Calculated properties

Task: estimate the rev-vdW-DF2//r2SCAN+rVV10 result for the reaction [C4H9S]* + LaCp3 → C5H5* + [C4H9S]La(C5H5)2 (LaCp3 = tris(cyclopentadienyl)lanthanum) at a full inhibitor layer of butanethiol (bound by BuSH → C4H9S* + ½ H2; 5.6 per nm²), less one molecule per cell, on bare TiN(100) (1.78 nm² cell) (remark: not checked against measurements; in the adsorbed product the ligand only bridges to the surface; other bonds change too; the reference layer relaxed to a lower form).
Answer: reaction energy from the separated reactants to the adsorbed products 1.13 eV

Task: estimate the rev-vdW-DF2//r2SCAN+rVV10 result for the reaction O-[C3H9Si]* + InMe3 → O-InMe2* + [C3H9Si]Me (InMe3 = trimethylindium) at a full inhibitor layer of (dimethylamino)trimethylsilane (bound by SiMe3(NMe2) + H* → SiC3H9* + C2H7N; 2.5 per nm²) on amorphous HfO2 film surface with an areal OH density of 6.7/nm² (cell footprint 1.19 nm²) (remark: not checked against measurements; one patch of a glass that a learned potential made).
Answer: reaction energy from the separated reactants to the adsorbed products -0.85 eV and reaction energy between isolated reactants and isolated products -0.36 eV

Task: estimate the ωB97M-V//r2SCAN+rVV10 result for the reaction F* + Hf(MeCp)2Me(OMe) → Me* + Hf(MeCp)2F(OMe) (Hf(MeCp)2Me(OMe) = methoxo(methyl)bis(methylcyclopentadienyl)hafnium) on amorphous SiO2 with a surface F density of 4.1 nm⁻² (cell footprint 1.45 nm²) (remark: not checked against measurements; one patch of a glass that a learned potential made; the slab has a lower form).
Answer: reaction energy from the separated reactants to the adsorbed products -1.52 eV, reaction energy between isolated reactants and isolated products -0.73 eV and byproduct desorption energy, E_des 0.79 eV

Q: What does r2SCAN+rVV10 give for the reaction C4H9S* + H2 → Et2S + H* at a full inhibitor layer of diethyl sulfide (bound by Et2S → C4H9S* + ½ H2; 2.7 per nm²) on Cu(111) (clean surface) (cell footprint 1.48 nm²) (remark: this method missed its lab check on layers' densities and losses; other bonds change too)?
A: The reaction energy between isolated reactants and isolated products is -0.13 eV and the byproduct desorption energy, E_des is 0.85 eV.